Simulation summary

r²SCAN run on Zn3Ag2Pt (space group Cmmm) finished: wavelength (dip in reflectance) = 440 nm, reflectance (dip in reflectance) = 32 %
r²SCAN run on Sc8AsSe4S3 (space group R-3m) finished: wavelength (dip in reflectance) = 480 nm, reflectance (dip in reflectance) = 14 %
r²SCAN run on ZnRh6As4 (space group P-6m2) finished: wavelength (dip in reflectance) = 550 nm, reflectance (dip in reflectance) = 47 %
r²SCAN run on Ca2ScAu2 (space group P4/mbm) finished: wavelength (dip in reflectance) = 570 nm, reflectance (dip in reflectance) = 61 %
r²SCAN run on Y3RhIn2Al3 (space group P-62m) finished: wavelength (dip in reflectance) = 470 nm, reflectance (dip in reflectance) = 44 %
r²SCAN run on NiAs-type CrSe (space group P63/mmc) finished: wavelength (dip in reflectance) = 500 nm, reflectance (dip in reflectance) = 15 %
r²SCAN run on HfPtGa2 (space group Cmcm) finished: wavelength (dip in reflectance) = 500 nm, reflectance (dip in reflectance) = 49 %
r²SCAN run on Ni2YLaB2N2 (space group P4mm) finished: wavelength (dip in reflectance) = 480 nm, reflectance (dip in reflectance) = 31 %
r²SCAN run on PdMnZr2 (space group P4/mmm) finished: wavelength (dip in reflectance) = 400 nm, reflectance (dip in reflectance) = 41 %
r²SCAN run on Ca2NbPt4Ge3 (space group P-4m2) finished: wavelength (dip in reflectance) = 530 nm, reflectance (dip in reflectance) = 46 %
r²SCAN run on CuPdSrAs2 (space group P4/nmm) finished: wavelength (dip in reflectance) = 510 nm, reflectance (dip in reflectance) = 21 %
r²SCAN run on HfGd2N3 (space group P-3m1) finished: wavelength (dip in reflectance) = 600 nm, reflectance (dip in reflectance) = 6 %
r²SCAN+rVV10 run on TaMoSe2S2 (space group P-6m2) finished: wavelength (dip in reflectance) = 430 nm, reflectance (dip in reflectance) = 36 %
r²SCAN run on RbMo3Se3 (space group P63/m) finished: wavelength (dip in reflectance) = 400 nm, reflectance (dip in reflectance) = 37 %
r²SCAN run on AlHf4Ge (space group I422) finished: wavelength (dip in reflectance) = 530 nm, reflectance (dip in reflectance) = 44 %
r²SCAN+rVV10 run on BiIn4Te2 (space group I41/amd) finished: wavelength (dip in reflectance) = 740 nm, reflectance (dip in reflectance) = 53 %